First-principles data

Fe₇Co₄Pt₃ (P4/mmm) by PBEsol => net magnetic moment μ 2.01 μ_B/atom
Ru₃CoAl₆ (P3m1), +0.5% uniaxial strain along [1-100] by PBEsol => DOS within ~0.2 eV of EF 0.506 states/eV per atom, strain energy 0.195 meV/atom, tension-positive uniaxial stress 0.861 GPa